{"compound": "4H-silicon carbide", "space_group": "P6₃mc, hexagonal", "system": "aluminum-beryllium pair (Al_Si–Be_Si), most stable configuration of each charge state", "method": "DFT-HSE06", "remark": "the spin is unsure; not checked against measurements", "formation energy change ΔE_form of the defect in charge state 0 for a -1.5% hydrostatic change in cell volume [meV]": 64, "formation energy change ΔE_form of the defect in charge state 0 for a +1.5% hydrostatic change in cell volume [meV]": -72, "E_form(ε_biax = -2%) − E_form(ε_biax = 0), (001) plane, q = 0 [meV]": 4, "E_form(ε_biax = +2%) − E_form(ε_biax = 0), (001) plane, q = 0 [meV]": -223, "change in defect formation energy at -1% strain under uniaxial stress along [100] for charge state 0, most favorable orientation [meV]": -17, "change in defect formation energy at +1% strain under uniaxial stress along [100] for charge state 0, most favorable orientation [meV]": -63}
{"compound": "polar orthorhombic ZrO₂ (space group 29) with cation-site Eu at 6.25% and compensating O vacancies on 1.56% of the O sublattice", "system": "0 GPa, Zr₃₀Eu₂O₆₃ quasirandom supercell, single configuration", "method": "DFT-HSE06", "remark": "not checked against measurements", "isotropic aggregate bulk modulus, (KV + KR)/2 [GPa]": 206, "GH [GPa]": 97}
{"compound": "CO on the Al/Rh-terminated (110) surface of RhAl at an initial Al(CH₃) coverage of 4.0 nm⁻²", "system": "surface cell area 1.01 nm²", "method": "rev-vdW-DF2", "Bader net charge Q_ads [e]": -0.24, "adsorption-induced work function shift Δφ [eV]": 0.09, "upper end of the adsorbate's harmonic vibrational spectrum [1/cm]": 1951}
{"compound": "fluorinated rutile GeO2(110), with 5.6 terminal F and 5.6 bridging F per nm²", "system": "recoil ejection of GeF from the surface, one trajectory at a recoil energy of 18.0 eV, collective outward-normal kick to GeF including bridging ligands, 4 Ge-O, 1 Ge-F and 1 F-Ge surface bonds, Ge 1.96 Å below the highest atom, 1.07 nm² cell, 0 K, departing species defined as the kicked atoms and any ligands hanging on them, excluding any that split off", "method": "r²SCAN molecular dynamics", "μ of the departing fragment within its integration spheres at 8.77 fs [μ_B]": 0.00, "μ of the departing fragment within its integration spheres at 18.69 fs [μ_B]": 0.00, "μ of the departing fragment within its integration spheres at 30.06 fs [μ_B]": 0.00, "μ of the departing fragment within its integration spheres at 42.26 fs [μ_B]": 0.00, "μ of the departing fragment within its integration spheres at 57.77 fs [μ_B]": 0.02, "μ of the departing fragment within its integration spheres at 79.45 fs [μ_B]": 0.02}
{"compound": "zincblende gallium antimonide", "space_group": "F4̄3m, cubic", "system": "tantalum replacing gallium, neutral defect with 2 unpaired electrons, concentration 1 × 10²⁰ cm⁻³", "method": "r²SCAN + T-matrix and Boltzmann transport", "remark": "this method missed its lab check; leaves out scattering by the defect's spin or reorientation", "average rate of phonon scattering by defects at 0.5 THz from bond-stiffness changes alone [ns⁻¹]": 0.096, "average rate of phonon scattering by defects at 1 THz from bond-stiffness changes alone [ns⁻¹]": 2.5, "average rate of phonon scattering by defects at 1.5 THz from bond-stiffness changes alone [ns⁻¹]": 35, "average rate of phonon scattering by defects at 2 THz from bond-stiffness changes alone [ns⁻¹]": 26, "average rate of phonon scattering by defects at 3 THz from bond-stiffness changes alone [ns⁻¹]": 2.9}
{"compound": "amorphous multicomponent oxide with In, Ga and Zn cations in a mole ratio of 1:2:1", "system": "O atom (bonded to 2 Ga and 1 Zn at 1.82 to 1.93 Å) (the lower in coupling of 2 such), defect-free quenched configuration #7", "method": "DFT-r2SCAN", "remark": "such values missed their lab check; a learned potential made the glass", "C_Q (e²qQ/h) of ¹⁷O [MHz]": 4.79, "ηQ": 0.77}
{"compound": "baddeleyite (zirconia)", "system": "aluminum-nitrogen pair (Al_Zr–N_O), charge +1, spin 1/2, on the O site with 3 Zr at a mean 2.09 Å, about C1 symmetry, nucleus: Zr with 6 O at 2.03 to 2.30 Å and 1 N at 2.24 Å, 2.24 Å from the atom with the most spin", "method": "r²SCAN on HSE06 geometries", "remark": "this charge is never the stable one; the isotropic part is numerically unsure by about 3 MHz; the isotropic part lacks core polarization; in a test radical the isotropic part was over 25% off the all-electron value", "isotropic hyperfine parameter a for zirconium-91 [MHz]": 8.53}
{"compound": "α-Al2O3", "space_group": "R-3c", "system": "Ca on Al's site next to a vacancy of Al, charge -2", "method": "DFT-r2SCAN", "q_Bader(Al) for one atom 0.9 Å from the defect center [e]": 2.51, "q_Bader(O) for one atom 1.1 Å from the defect center [e]": -1.63, "q_Bader(O) for one atom 1.9 Å from the defect center [e]": -1.67, "q_Bader(O) for one atom 2.1 Å from the defect center [e]": -1.67, "q_Bader(O) for one atom 2.2 Å from the defect center [e]": -1.67, "q_Bader(O) for one atom 2.4 Å from the defect center [e]": -1.67}
{"compound": "Ga₂O₃ in the amorphous phase", "system": "Ga atom (bonded to 5 O; 3.32 Å from the defect) at an O vacancy (charge 0; the missing O was bonded to 3 Ga; nearest metals Ga at 2.1 Å, Ga at 2.1 Å, Ga at 2.3 Å, Ga at 3.0 Å and Ga at 3.2 Å)", "method": "DFT-r2SCAN", "remark": "not checked against measurements; a learned potential made the glass; with the core hole its sign may differ", "initial-state Ga 1s core-level binding energy shift relative to the Ga average in the defect-free film [eV]": 0.09, "ΔEB(Ga 1s, initial state) with respect to the same site in the defect-free cell [eV]": 0.03}
{"compound": "clean Mo(110)", "system": "band of the skeletal bend at CH bonded to two C and two Mo (one mode per cell) at the reacting site after the step Pt(MeCp)Me3 → Pt(MeCp)Me2* + Me*, cell area 1.1 nm²", "method": "rev-vdW-DF2", "remark": "such values missed their lab check in r2SCAN+rVV10; other bonds also changed, which the equation doesn't show; the product may have lower forms", "harmonic wavenumber [1/cm]": 619}
{"compound": "protolysis reaction WCl₆(g) + (CH₃)₃CNH₂(g) → W((CH₃)₃CNH)Cl₅(g) + HCl(g)", "method": "transition-state theory with Eckart tunneling on ωB97M-V//ωB97X-D3(BJ)", "remark": "this method missed its lab check on rates", "log10 k at 100 °C (high-pressure limit, k in cm³ molecule⁻¹ s⁻¹)": -27.0, "log10 k at 200 °C (high-pressure limit, k in cm³ molecule⁻¹ s⁻¹)": -24.5, "log10 k at 300 °C (high-pressure limit, k in cm³ molecule⁻¹ s⁻¹)": -22.9, "log10 k at 400 °C (high-pressure limit, k in cm³ molecule⁻¹ s⁻¹)": -21.7}
{"compound": "gallium zinc oxide (amorphous, 5 Ga per 1 Zn)", "system": "O atom (neighbours Ga at 1.81 Å (which has 3 O), Zn at 1.89 Å (4 O), Ga at 2.00 Å (5 O); 2.78 Å from the defect) at an O vacancy holding one H (charge +1; as H on metal; the missing O was bonded to 3 Ga; nearest metals Ga at 1.6 Å, Ga at 2.0 Å, Ga at 3.0 Å, Ga at 3.1 Å and Zn at 3.3 Å)", "method": "r²SCAN ΔSCF", "remark": "not checked against measurements; a learned potential made the glass; includes a lasting rearrangement of the glass; without the cell's charged background, about 0.2 eV higher per unit of positive charge", "ΔEB(O 1s) with respect to the pristine-film O average [eV]": -0.58}